Calculated properties

compound & case & theory & remark & result \\
\hline
amorphous In-Ga-Zn-O (In:Ga:Zn = 1:1:2) & Zn atom (bonded to 3 O; to 4 O without the defect; 2.57 Å from the defect) at an O vacancy with one H 4.3 Å away (charge -1; as H on metal; the missing O was bonded to 2 In and 2 Zn; the metals nearest to the vacant site are In at 1.7 Å, Zn at 1.9 Å, Zn at 2.0 Å, Zn at 2.6 Å and Zn at 3.3 Å) & HSE06 on r²SCAN geometries & such values missed their lab check; a learned potential made the glass; it may ionize in a larger cell; metals trap two of the electrons, and in HSE06 such forms are almost never as stable as charge +1; includes a lasting rearrangement of the glass & quadrupole coupling C_Q of ⁶⁷Zn 56.5 MHz \\
amorphous In-Ga-Zn-O (In:Ga:Zn = 1:3:6) & Zn atom (bonded to 4 O at 1.86 to 2.21 Å), defect-free, quenched sample 7 & LAK on r²SCAN geometries & such values missed their lab check; a learned potential made the glass & quadrupole coupling C_Q of ⁶⁷Zn 33.8 MHz \\
gallium zinc oxide (amorphous, 1 Ga per 1 Zn) & Zn atom (bonded to 4 O at 1.89 to 2.05 Å) (the higher in coupling of 2 such), defect-free, quenched sample 3 & LAK on r²SCAN geometries & such values missed their lab check; a learned potential made the glass; the sign means little, as η is near 1 & quadrupole coupling C_Q of ⁶⁷Zn -21.2 MHz \\
indium zinc oxide (amorphous, 1 In per 2 Zn) & Zn atom (bonded to 4 O; 2.50 Å from the defect) at interstitial H (charge -1; as a hydroxyl; nearest metals Zn at 2.5 Å, Zn at 2.6 Å, Zn at 2.7 Å, Zn at 2.8 Å and Zn at 2.9 Å) & LAK on r²SCAN geometries & such values missed their lab check; a learned potential made the glass; it may ionize in a larger cell; metals trap two of the electrons, and in HSE06 such forms are almost never as stable as charge +1; includes a lasting rearrangement of the glass & quadrupole coupling C_Q of ⁶⁷Zn 26.0 MHz \\
gallium zinc oxide (amorphous, 1 Ga per 2 Zn) & Zn atom (bonded to 3 O and 1 H; to 4 O without the defect; 1.95 Å from the defect) at an O vacancy holding two H (charge +2; as one H on metal and a hydroxyl; the missing O was bonded to 1 Ga and 3 Zn; nearest metals Ga at 1.7 Å, Zn at 2.1 Å, Zn at 2.3 Å, Zn at 2.9 Å and Ga at 3.4 Å) & HSE06 on r²SCAN geometries & such values missed their lab check; a learned potential made the glass & quadrupole coupling C_Q of ⁶⁷Zn 39.1 MHz \\
gallium zinc oxide (amorphous, 2 Ga per 1 Zn) & Zn atom (bonded to 4 O; 3.87 Å from the defect) at interstitial H (charge +1; as a hydroxyl; nearest metals Ga at 2.4 Å, Zn at 2.5 Å, Ga at 2.5 Å, Ga at 2.6 Å and Zn at 3.3 Å) & LAK on r²SCAN geometries & such values missed their lab check; a learned potential made the glass & quadrupole coupling C_Q of ⁶⁷Zn 18.4 MHz \\
amorphous In-Ga-Zn oxide (In:Ga:Zn = 2:1:3) & Zn atom (bonded to 4 O; 2.63 Å from the defect) at interstitial H (charge -1; as a hydroxyl; nearest metals Zn at 2.5 Å, Zn at 2.6 Å, Zn at 2.6 Å, Ga at 2.7 Å and In at 2.7 Å) & LAK on r²SCAN geometries & such values missed their lab check; a learned potential made the glass; it may ionize in a larger cell; metals trap two of the electrons, and in HSE06 such forms are almost never as stable as charge +1 & quadrupole coupling C_Q of ⁶⁷Zn 12.8 MHz \\
InGaZnO$_4$ with an amorphous structure & Zn atom (bonded to 3 O; 3.94 Å from the defect) at an O vacancy (charge +2; the missing O was bonded to 3 In; nearest metals In at 2.1 Å, In at 2.2 Å, In at 2.4 Å, Ga at 3.2 Å and In at 3.3 Å) & DFT (r2SCAN) & such values missed their lab check; a learned potential made the glass & quadrupole coupling C_Q of ⁶⁷Zn 52.8 MHz; field-gradient asymmetry η 0.33 \\
gallium zinc oxide (amorphous, 1 Ga per 5 Zn) & Zn atom (bonded to 5 O at 1.94 to 2.16 Å), defect-free, quenched sample 7 & LAK on r²SCAN geometries & such values missed their lab check; a learned potential made the glass & quadrupole coupling C_Q of ⁶⁷Zn 20.1 MHz \\
amorphous In-Ga-Zn oxide (In:Ga:Zn = 1:2:1) & Zn atom (bonded to 4 O at 1.88 to 2.17 Å), defect-free, quenched sample 7 & LAK on r²SCAN geometries & such values missed their lab check; a learned potential made the glass & quadrupole coupling C_Q of ⁶⁷Zn -37.1 MHz \\
amorphous In-Ga-Zn-O (In:Ga:Zn = 3:2:1) & Zn atom (bonded to 4 O; 3.06 Å from the defect) at an O vacancy (charge 0; the missing O was bonded to 1 In, 2 Ga and 1 Zn; nearest metals In at 1.6 Å, Ga at 1.6 Å, Ga at 2.7 Å, Zn at 3.1 Å and Ga at 3.2 Å) & DFT (r2SCAN) & such values missed their lab check; a learned potential made the glass; the structure isn't a minimum in HSE06 & quadrupole coupling C_Q of ⁶⁷Zn 38.3 MHz; field-gradient asymmetry η 0.44 \\
amorphous In-Ga-Zn-O (In:Ga:Zn = 4:1:1) & Zn atom (bonded to 5 O; 3.94 Å from the defect) at interstitial H (charge -1; as H on metal; nearest metals Ga at 1.6 Å, In at 2.0 Å, In at 3.1 Å, In at 3.3 Å and In at 3.4 Å) & DFT (r2SCAN) & such values missed their lab check; a learned potential made the glass; usually not the lowest form at this charge; includes a lasting rearrangement of the glass & quadrupole coupling C_Q of ⁶⁷Zn 16.3 MHz; field-gradient asymmetry η 0.80 \\
indium zinc oxide (amorphous, 1 In per 5 Zn) & Zn atom (bonded to 4 O at 1.96 to 2.01 Å), defect-free, quenched sample 6 & r²SCAN with semicore states & such values missed their lab check; a learned potential made the glass & quadrupole coupling C_Q of ⁶⁷Zn 14.7 MHz \\
amorphous In-Zn oxide (In:Zn = 1:1) & Zn atom (neighbours O at 1.98, 1.99 and 2.08 Å; H at 1.62 Å; nearest metal Zn at 2.73 Å; 1.62 Å from the defect) at an O vacancy holding two H (charge 0; as two H on metals; the missing O was bonded to 2 In and 2 Zn; nearest metals Zn at 2.0 Å, In at 2.1 Å, Zn at 2.5 Å, In at 2.7 Å and In at 3.4 Å) & HSE06 on r²SCAN geometries & such values missed their lab check; a learned potential made the glass; the structure isn't a minimum in HSE06 & quadrupole coupling C_Q of ⁶⁷Zn -19.3 MHz; field-gradient asymmetry η 0.65 \\
amorphous In-Ga-Zn-O (In:Ga:Zn = 2:3:1) & Zn atom (bonded to 5 O at 2.01 to 2.19 Å), defect-free, quenched sample 3 & LAK on r²SCAN geometries & such values missed their lab check; a learned potential made the glass & quadrupole coupling C_Q of ⁶⁷Zn -9.6 MHz \\
amorphous In-Ga-Zn-O (In:Ga:Zn = 5:1:6) & Zn atom (bonded to 4 O; 3.10 Å from the defect) at an O vacancy holding one H (charge -1; as H on metal; the missing O was bonded to 1 In and 2 Zn; nearest metals Zn at 1.9 Å, Zn at 2.0 Å, In at 2.4 Å, In at 2.7 Å and Zn at 2.8 Å) & LAK on r²SCAN geometries & such values missed their lab check; a learned potential made the glass; metals trap two of the electrons, and in HSE06 such forms are almost never as stable as charge +1 & quadrupole coupling C_Q of ⁶⁷Zn 32.1 MHz \\